Simulation summary

When LaFeO4 (Cmc21) is calculated with r2SCAN+U, the computed energy band gap is 0.00 eV. When Ba2EuO3 (Cmcm) is calculated with PBEsol with Hubbard-I f levels, the computed electronic gap E_g in the Hubbard-I treatment, where it is closed or a 4f state defines it is 1.1 eV. When PdCd (P4/mmm, no. 123) is calculated with PET-MAD, in a cluster expansion on structures that the potential relaxed and DFT didn't, the order–disorder temperature T_OD from a cluster expansion (CE) of ML-potential energies is 2130 K, the temperature at which the structure becomes fully disordered in a cluster expansion trained on machine-learning potential energies is 2170 K, the proportion of antisites at 1000 K predicted by a cluster expansion of machine learning interatomic potential energies is 0.1 % and the ordering energy from an MLIP-based cluster expansion is 146 meV/atom. We ran PBE on MoAl (Pm-3m) and found that its mass density is 6.69 g cm⁻³, its ΔE vs. competing phases is 380 meV/atom, its cohesive energy E_c is 4.77 eV/atom and its DOS at the Fermi level is 1.32 per eV per atom. We ran HSE06 on NaLiLu2O4 (I-4m2) and found that its computed minimum vertical gap between the valence and conduction bands is 5.71 eV, its mass density is 7.41 g cm⁻³ and its ΔE vs. competing phases is 24 meV/atom. We ran a learned potential, which relaxed it where DFT didn't on Li2TeO4 (Pnnm, no. 58) and found that its V (MLIP-relaxed) is 10.47 Å^3/atom, its energy of formation from structural optimisation using only a machine-learning force field is -1.720 eV/atom and its energy above hull after MLIP-only relaxation is 48 meV/atom. We ran PBEsol, harmonic on bcc Ca and found that its lowest phonon frequency at cell-doubling q-points (PBEsol, negative if imaginary) is 34 cm^-1, its largest imaginary phonon frequency from PBEsol (shown as negative, 0 if none) is 0 cm^-1, its ω_max (PBEsol phonons) is 171 cm^-1, its ⟨ω_ph⟩ from PBEsol is 111 cm^-1, its ω_upper/ω_lower for the first phonon band gap (PBEsol, 1 if none) is 1 and its E_ZPE from PBEsol phonons is 20.7 meV/atom. We ran r2SCAN on LaMgAl2 (Cmcm, no. 63) and found that its E_form is -0.38 eV/atom. We ran r2SCAN on CsCaAcTe3 (Cmcm, no. 63) and found that its E_form is -1.69 eV/atom. We ran r2SCAN+rVV10 on Na4Be3Si3As2 (Pmm2, no. 25) and found that its total magnetic moment per atom is 0.00 μ_B/atom. We ran PBE on PrRu2B2 (Fddd) (remark: 4f moments left out) and found that its total magnetic moment per atom is 0.00 μ_B/atom. We ran r2SCAN on LiBPO4F (Cc, no. 9) and found that its E_form is -2.62 eV/atom.